Relaxed structures from a DFT study of FeAl (Pm-3m); in tension along [100]

They can include metastable forms, forms that only their symmetry keeps from distorting, and reference structures, such as a clean host or a free molecule. Many lattices were held, and may come from another functional.

The crystal (FeAl), relaxed in r2SCAN with its tensile strain held at 1% and its other strains free:
{"group": "P4/mmm", "cell": {"a": 2.83, "c": 2.868}, "sites": [["Al", "1d", 0.5, 0.5, 0.5], ["Fe", "1a", 0, 0, 0]]}

The crystal (FeAl), relaxed in r2SCAN with its tensile strain held at 2.5% and its other strains free:
{"group": "P4/mmm", "cell": {"a": 2.817, "c": 2.911}, "sites": [["Al", "1d", 0.5, 0.5, 0.5], ["Fe", "1a", 0, 0, 0]]}

The crystal (FeAl), relaxed in r2SCAN with its tensile strain held at 5% and its other strains free:
{"group": "P4/mmm", "cell": {"a": 2.795, "c": 2.982}, "sites": [["Al", "1d", 0.5, 0.5, 0.5], ["Fe", "1a", 0, 0, 0]]}

The crystal (FeAl), relaxed in r2SCAN with its tensile strain held at 7.5% and its other strains free:
{"group": "P4/mmm", "cell": {"a": 2.775, "c": 3.053}, "sites": [["Al", "1d", 0.5, 0.5, 0.5], ["Fe", "1a", 0, 0, 0]]}

The crystal (FeAl), relaxed in r2SCAN with its tensile strain held at 10% and its other strains free:
{"group": "P4/mmm", "cell": {"a": 2.756, "c": 3.124}, "sites": [["Al", "1d", 0.5, 0.5, 0.5], ["Fe", "1a", 0, 0, 0]]}

The crystal (FeAl), relaxed in r2SCAN with its tensile strain held at 12.5% and its other strains free:
{"group": "P4/mmm", "cell": {"a": 2.738, "c": 3.195}, "sites": [["Al", "1d", 0.5, 0.5, 0.5], ["Fe", "1a", 0, 0, 0]]}

The crystal (FeAl), relaxed in r2SCAN with its tensile strain held at 15% and its other strains free:
{"group": "P4/mmm", "cell": {"a": 2.72, "c": 3.266}, "sites": [["Al", "1d", 0.5, 0.5, 0.5], ["Fe", "1a", 0, 0, 0]]}

The crystal (FeAl), relaxed in r2SCAN with its tensile strain held at 20% and its other strains free:
{"group": "P4/mmm", "cell": {"a": 2.678, "c": 3.408}, "sites": [["Al", "1d", 0.5, 0.5, 0.5], ["Fe", "1a", 0, 0, 0]]}

The crystal (FeAl), relaxed in r2SCAN with its tensile strain held at 17.5% and its other strains free:
{"group": "P4/mmm", "cell": {"a": 2.702, "c": 3.337}, "sites": [["Al", "1d", 0.5, 0.5, 0.5], ["Fe", "1a", 0, 0, 0]]}

The crystal (FeAl), relaxed in PBEsol with its tensile strain held at 1% and its other strains free:
{"group": "P4/mmm", "cell": {"a": 2.832, "c": 2.87}, "sites": [["Al", "1d", 0.5, 0.5, 0.5], ["Fe", "1a", 0, 0, 0]]}

The crystal (FeAl), relaxed in PBEsol with its tensile strain held at 2.5% and its other strains free:
{"group": "P4/mmm", "cell": {"a": 2.818, "c": 2.913}, "sites": [["Al", "1d", 0.5, 0.5, 0.5], ["Fe", "1a", 0, 0, 0]]}

The crystal (FeAl), relaxed in PBEsol with its tensile strain held at 5% and its other strains free:
{"group": "P4/mmm", "cell": {"a": 2.796, "c": 2.984}, "sites": [["Al", "1d", 0.5, 0.5, 0.5], ["Fe", "1a", 0, 0, 0]]}

The crystal (FeAl), relaxed in PBEsol with its tensile strain held at 7.5% and its other strains free:
{"group": "P4/mmm", "cell": {"a": 2.775, "c": 3.055}, "sites": [["Al", "1d", 0.5, 0.5, 0.5], ["Fe", "1a", 0, 0, 0]]}

The crystal (FeAl), relaxed in PBEsol with its tensile strain held at 10% and its other strains free:
{"group": "P4/mmm", "cell": {"a": 2.755, "c": 3.126}, "sites": [["Al", "1d", 0.5, 0.5, 0.5], ["Fe", "1a", 0, 0, 0]]}

The crystal (FeAl), relaxed in PBEsol with its tensile strain held at 12.5% and its other strains free:
{"group": "P4/mmm", "cell": {"a": 2.735, "c": 3.197}, "sites": [["Al", "1d", 0.5, 0.5, 0.5], ["Fe", "1a", 0, 0, 0]]}

The crystal (FeAl), relaxed in PBEsol with its tensile strain held at 13.75% and its other strains free:
{"group": "P4/mmm", "cell": {"a": 2.725, "c": 3.232}, "sites": [["Al", "1d", 0.5, 0.5, 0.5], ["Fe", "1a", 0, 0, 0]]}

The crystal (FeAl), relaxed in PBEsol with its tensile strain held at 17.5% and its other strains free:
{"group": "P4/mmm", "cell": {"a": 2.687, "c": 3.339}, "sites": [["Al", "1d", 0.5, 0.5, 0.5], ["Fe", "1a", 0, 0, 0]]}

The crystal (FeAl), relaxed in PBEsol with its tensile strain held at 16.25% and its other strains free:
{"group": "P4/mmm", "cell": {"a": 2.702, "c": 3.303}, "sites": [["Al", "1d", 0.5, 0.5, 0.5], ["Fe", "1a", 0, 0, 0]]}

The crystal (FeAl), relaxed in PBEsol with its tensile strain held at 15% and its other strains free:
{"group": "P4/mmm", "cell": {"a": 2.714, "c": 3.268}, "sites": [["Al", "1d", 0.5, 0.5, 0.5], ["Fe", "1a", 0, 0, 0]]}

The crystal (FeAl), relaxed in RPBE with its tensile strain held at 1% and its other strains free:
{"group": "P4/mmm", "cell": {"a": 2.88, "c": 2.919}, "sites": [["Al", "1d", 0.5, 0.5, 0.5], ["Fe", "1a", 0, 0, 0]]}

The crystal (FeAl), relaxed in RPBE with its tensile strain held at 2.5% and its other strains free:
{"group": "P4/mmm", "cell": {"a": 2.866, "c": 2.962}, "sites": [["Al", "1d", 0.5, 0.5, 0.5], ["Fe", "1a", 0, 0, 0]]}

The crystal (FeAl), relaxed in RPBE with its tensile strain held at 5% and its other strains free:
{"group": "P4/mmm", "cell": {"a": 2.844, "c": 3.035}, "sites": [["Al", "1d", 0.5, 0.5, 0.5], ["Fe", "1a", 0, 0, 0]]}

The crystal (FeAl), relaxed in RPBE with its tensile strain held at 7.5% and its other strains free:
{"group": "P4/mmm", "cell": {"a": 2.823, "c": 3.107}, "sites": [["Al", "1d", 0.5, 0.5, 0.5], ["Fe", "1a", 0, 0, 0]]}

The crystal (FeAl), relaxed in RPBE with its tensile strain held at 10% and its other strains free:
{"group": "P4/mmm", "cell": {"a": 2.802, "c": 3.179}, "sites": [["Al", "1d", 0.5, 0.5, 0.5], ["Fe", "1a", 0, 0, 0]]}

The crystal (FeAl), relaxed in RPBE with its tensile strain held at 12.5% and its other strains free:
{"group": "P4/mmm", "cell": {"a": 2.783, "c": 3.251}, "sites": [["Al", "1d", 0.5, 0.5, 0.5], ["Fe", "1a", 0, 0, 0]]}

The crystal (FeAl), relaxed in RPBE with its tensile strain held at 17.5% and its other strains free:
{"group": "P4/mmm", "cell": {"a": 2.736, "c": 3.396}, "sites": [["Al", "1d", 0.5, 0.5, 0.5], ["Fe", "1a", 0, 0, 0]]}

The crystal (FeAl), relaxed in RPBE with its tensile strain held at 16.25% and its other strains free:
{"group": "P4/mmm", "cell": {"a": 2.75, "c": 3.36}, "sites": [["Al", "1d", 0.5, 0.5, 0.5], ["Fe", "1a", 0, 0, 0]]}

The crystal (FeAl), relaxed in RPBE with its tensile strain held at 15% and its other strains free:
{"group": "P4/mmm", "cell": {"a": 2.762, "c": 3.324}, "sites": [["Al", "1d", 0.5, 0.5, 0.5], ["Fe", "1a", 0, 0, 0]]}
